formula  symmetry  case  method  remark  result
bilayer of a-ZrO2 on top of a-Al2O3  -  O atom (bonded to 1 H at 0.98 Å and 2 Zr at 2.21 to 2.31 Å; bonded to the added H; 5.4 Å into the amorphous ZrO2 from the interface) at interstitial H (charge +1; 5.1 Å into the amorphous ZrO2 from the interface) in a stack  PBEsol ΔSCF on HSE06 geometries  atoms' shifts narrowly missed their lab check; one small model of the interface; includes a wider rearrangement of the stack  ΔBE(O 1s) vs. the interior mean of defect-free amorphous ZrO2 1.21 eV; O 1s core-level shift in the initial-state approximation, relative to the average for atoms inside the amorphous ZrO2 in the absence of the defect 0.57 eV; O 1s final-state shift, referenced to the mean peak position in the interior of the pristine amorphous ZrO2 0.64 eV
fluorinated rutile SnO2(110), with 4.7 terminal F and 4.7 bridging F per nm²  -  etch step *SnF2 + *O + HF(g) + HF(g) → *SnF2-F + *O-H + HF(g) (HF splitting its H-F bond over SnF2 and O, with a second HF as the proton's relay), at a site with one Sn that starts bonded to O at 2.02, O at 2.02, O at 2.03, O at 2.03, F at 2.08 and F at 2.08 Å, 1.29 nm² cell  r²SCAN+rVV10  sensitive to the slab's thickness  Sn-F distance at the transition state (a bond that the reaction forms) 2.05 Å; F-H distance at the transition state (a bond that the reaction forms) 1.04 Å; O-H distance at the transition state (a bond that the reaction forms) 1.17 Å; transition-state F-H bond length, shorter of the two bonds broken 1.25 Å; transition-state F-H bond length, longer of the two bonds broken 1.31 Å; lower limit of the transition-state imaginary vibrational frequency 468 cm⁻¹
amorphous oxide of In and Ga in the atomic ratio 1:2  -  In atom (bonded to 5 O; 2.87 Å from the defect) at interstitial H (charge +1; as a hydroxyl; nearest metals Ga at 2.5 Å, In at 2.6 Å, Ga at 2.6 Å, In at 2.7 Å and In at 2.9 Å)  HSE06 on r²SCAN geometries  such values missed their lab check, which had only other elements; a learned potential made the glass  C_Q (e²qQ/h) of ¹¹⁵In 231 MHz
amorphous Ga-Zn oxide (Ga:Zn = 5:1)  -  O atom (neighbours Ga at 1.89 Å (which has 5 O), Ga at 1.90 Å (5 O), Zn at 1.90 Å (5 O)), defect-free, quenched sample 2, 1 eV broadening, energy scale calibrated to ZnO's measured peak  r²SCAN with a full core hole  not checked against measurements; a learned potential made the glass  O K-edge σ_abs at peak 1 of 4 1.14 Mb; cross section at the 2nd of 4 maxima in the O K-edge NEXAFS 0.58 Mb; O K-edge XAS peak height (absolute cross section, 3rd of 4 peaks) 0.90 Mb; O K-edge NEXAFS peak height (absolute cross section, 4th of 4 peaks) 0.47 Mb
HfSiO4  I41/amd  Ti on Hf's site, charge -1, spin 1/2, about D2d symmetry, nucleus: O with 1 Si at 1.61 Å, 1 Hf at 2.08 Å and 1 Ti at 2.27 Å, 2.27 Å from the atom with the most spin, mean of 4 alike  HSE06  -  isotropic hyperfine parameter a for ¹⁷O 1.89 MHz; anisotropic ¹⁷O hyperfine coupling constant b (A∥ = a + 2b) -0.40 MHz; eQV_zz/h at the ¹⁷O nucleus -2.93 MHz; asymmetry of the EFG tensor 0.75; Voronoi spin population of the atom -0.001 electrons; l = 1 component of the spin population in the atom's PAW sphere -0.004 electrons
amorphous oxide of Ga and Zn in the atomic ratio 1:5  -  Zn atom (bonded to 4 O; 2.81 Å from the defect) at an O vacancy holding one H (charge +1; as H on metal; the missing O was bonded to 1 Ga and 3 Zn; nearest metals Zn at 1.9 Å, Ga at 2.0 Å, Zn at 2.0 Å, Zn at 2.4 Å and Zn at 3.1 Å)  HSE06 on r²SCAN geometries  such values missed their lab check; a learned potential made the glass  QCC C_Q for Zn-67 17.3 MHz
cubic Cu  Fm-3m  decohesion at a (100) layer of hafnium atoms substituting for copper, 3.92 Hf per nm² or 1 per 4 primitive cells of the plane, neutral cell, cut between atomic planes 1.79 Å apart  r2SCAN  not checked against measurements  change in unrelaxed cleavage energy per Hf atom with respect to the pristine crystal 0.29 eV; ideal cleavage strength (rigid separation) 23.8 GPa; relative change in cohesive strength (peak traction) vs. the pure crystal 1.3 %
monoclinic ZrO2  P21/c  Be on Zr's site, charge -1, spin 1/2, about C1 symmetry, nucleus: O with 3 Zr at 2.06 to 2.12 Å, 2.86 Å from the atom with the most spin  r²SCAN on HSE06 geometries  this charge is never the stable one; in a test radical the isotropic part was over 25% off the all-electron value  isotropic hyperfine parameter a for ¹⁷O -4.75 MHz; anisotropic ¹⁷O hyperfine coupling constant b (A∥ = a + 2b) -3.07 MHz
MgO(111) bearing 13.1 bridging OH per nm²  -  band of the rock of CH3 bonded to N (the 2nd highest in wavenumber of 3 such; 3 modes per cell) at the reacting site after the step O-H* + Hf(NMe2)4 → O-Hf(NMe2)3* + HNMe2, 0.9 nm² cell  rev-vdW-DF2  such values missed their lab check in r2SCAN+rVV10; the product may have lower forms  intensity-weighted centroid of the harmonic frequencies 1113 cm⁻¹
Si–H bond scission in SiH(OH)2-H by F⁻(aq)  -  3 further explicit waters, etchant at 1 mol/L, an alternative to the lowest path found, associative path  ωB97M-V/SMD//B3LYP-D4  this method missed its lab check  ΔG‡(25 °C, largest rise from reactants or any earlier minimum) 81.4 kJ mol⁻¹
hexafluorobutadiene adsorbed on bare monoclinic HfO2(001)  -  coverage 0.95 per nm², intact  r²SCAN+rVV10  the surface is metastable, as it has a lower form; at best metastable, as a reacted form is lower in r2SCAN+rVV10; a bond of the surface opens  surface deformation energy 1.78 eV; adsorbate strain energy (distortion/interaction analysis) 4.10 eV; adsorbate-surface interaction energy E_int at the adsorbed geometry -8.33 eV; non-local van der Waals contribution to the adsorption energy -0.53 eV
aqueous conversion of [Sn(NH3)(H2O)4]²⁺ (roughly square pyramidal, singlet) to [Sn(NH3)(H2O)5]²⁺ (pentagonal pyramidal, singlet)  -  balanced by liquid water  LC-ωPBE-D3(BJ)/SMD//B3LYP-D4 with no outer waters  not checked against measurements  standard ΔG at 25 °C 7.6 kJ mol⁻¹
diamond-cubic Ge  Fd-3m  (As_Ge + P_Ge) complex, net spin 1 μB at charge +1 and 0 μB at charge 0, in a metastable form at charge 0  HSE06  the pair isn't bound at some charges; such energies were too low in their lab check  Eem^vert (e⁻ capture, initial q = +1) 0.22 eV; vertical optical transition energy for electron ionization at q = 0 0.54 eV; vertical PL energy, valence band hole captured by the defect at q = 0 0.25 eV; vertical photoionisation energy for hole release from charge state +1 0.57 eV
amorphous phase of In-Ga-Zn-O with 3:1:1 cation stoichiometry  -  In atom (bonded to 5 O; 2.83 Å from the defect) at an O vacancy (charge 0; the missing O was bonded to 4 In; nearest metals In at 1.9 Å, In at 2.3 Å, In at 2.6 Å, In at 2.6 Å and In at 2.8 Å)  HSE06 on r²SCAN geometries  such values missed their lab check, which had only other elements; a learned potential made the glass; it may ionize in a larger cell  C_Q (e²qQ/h) of ¹¹⁵In -251 MHz
cation-codoped polar orthorhombic HfO2 containing La (3.12% of cation sites) and P (3.12% of cation sites)  -  stress-free, one quasi-random Hf30LaPO64 cell, single domain, axis 1 the long one and 3 along the polarization as counted from fluorite  LDA  not checked against measurements  piezoelectric tensor component e33 -1.31 C/m²; piezoelectric tensor component e31 -1.34 C/m²; piezoelectric tensor component e32 -1.23 C/m²; piezoelectric tensor component e15 -0.07 C/m²; piezoelectric tensor component e24 0.74 C/m²
α-cristobalite SiO2(101) with a single-silanol surface concentration of 4.9 × 10¹⁴ cm⁻²  -  reaction O-H* + Nb(OEt)5 → O-Nb(OEt)4* + EtOH (first ligand exchange), 1.63 nm² cell  RPBE//r²SCAN+rVV10  not checked against measurements  adsorption energy prior to reaction (negative values indicate binding) 0.37 eV; ΔE_rxn (separated reactants → separated products) -0.02 eV; ΔE_rxn (separated reactants → separated products, best site found) 0.23 eV; pre-desorption reaction energy E_rxn (vs. separated reactants) 0.02 eV; desorption energy of the gas-phase product -0.04 eV
Mo(cyclo[CCHCHCHCH]) adsorbed on Si-terminated Mo3Si(110) precovered with 20.7 Si per nm²  -  1.35 nm² cell  rev-vdW-DF2  the surface itself rearranges; the layer rearranges into a lower form than its reference; an adsorbed state may be short-lived; the layer is metastable  net QTAIM charge on the adsorbate -0.42 e; adsorption-induced work function change -0.54 eV; highest unscaled harmonic adsorbate frequency ω_max 3147 cm⁻¹
amorphous oxide of In and Zn in the atomic ratio 1:3  -  O atom (bonded to 1 In and 2 Zn; to 1 In and 3 Zn without the defect; 3.43 Å from the defect) at an O vacancy with one H 3.2 Å away (charge -1; as H on metal; the missing O was bonded to 4 Zn; the metals nearest to the vacant site are Zn at 1.5 Å, Zn at 1.6 Å, Zn at 2.0 Å, Zn at 2.7 Å and Zn at 3.2 Å)  HSE06 on r²SCAN geometries  such values missed their lab check; a learned potential made the glass; it may ionize in a larger cell; metals trap two of the electrons, and in HSE06 such forms are almost never as stable as charge +1  ¹⁷O quadrupole coupling constant (C_Q) 3.84 MHz
sublimation 1/2 Ti2(C7H12N3)4(NtBu)2(s) → TiC18H33N7(g) (C7H12N3 has SMILES C1CN=C2[N-]CCCN2C1)  -  molecular crystal, space group Pbca, 4 formula units per primitive cell  r²SCAN-D4//rev-vdW-DF2  the same calculation in rev-vdW-DF2 missed its lab check on differences between like compounds  energy of sublimation in the static-lattice approximation 189.2 kJ mol⁻¹; approximate solid-to-gas enthalpy change at 298 K (static energy change − 2RT) 184.2 kJ mol⁻¹
adsorbed Al(CH3)2Cl on the Al-terminated (001) surface of θ-CuAl2 with a 1-dimethylamino-2-propoxide (dmap) precoverage of 2.2 per nm²  -  1.83 nm² cell, dmap: 1-dimethylamino-2-propoxide  optB88-vdW//rev-vdW-DF2  the same calculation in rev-vdW-DF2 missed its lab check on clean surfaces; the surface itself rearranges; the clean surface's cell may differ in width; it binds differently on the clean surface  shift in adsorption energy vs. the clean surface (positive if weaker) -0.10 eV
clean β-Si3N4(0001) surface  -  C atom (bonded to O and 2 Co, and to N of the surface) of intact adsorbed dicobalt hexacarbonyl tert-butylacetylene, coverage 0.67 per nm²  r²SCAN on r²SCAN+rVV10 geometries  the surface is metastable, as it has a lower form; partly dissociated, with a bond stretched by over 18%; at best metastable, as a reacted form is lower; a bond of the surface opens  net Bader charge of the carbon atom in the ground state 0.94 e
reaction Co(acac)3* → Co(acac)2* + acac* on Co/Si-terminated CoSi2(110)  -  acac: acetylacetonate  r²SCAN+rVV10//rev-vdW-DF2  this method puts whole depositions too far uphill  reaction energy relative to isolated adsorbed species, without coadsorbate interactions -2.03 eV
W at the Rh(111)/TaN(0001) coincidence interface with Ta-terminated WC-type TaN  -  substituting for Rh 3.3 Å from the interface plane, one solute atom per 1.00 nm², matched at 16:13 surface cells, rotated by 13.9°, TaN strained by 1.5% and 1.5%  r2SCAN  not checked against measurements; an idealized interface, with no sites tried inside the TaN  energy of the segregated solute minus that of the solute on a substitutional site in bulk Rh 0.28 eV
diamond cubic Si  Fd-3m  Bi on Si's site next to interstitial N, charge +1, spin 1/2, about Cs symmetry, nucleus: Bi with 4 Si at 2.64 to 2.77 Å, part of the defect, 3.38 Å from the atom with the most spin  r²SCAN on HSE06 geometries  sensitive to the k-mesh; the isotropic part lacks core polarization  A_iso(²⁰⁹Bi) 3474 MHz; anisotropic ²⁰⁹Bi hyperfine constant b (A∥ = a + 2b) 64.2 MHz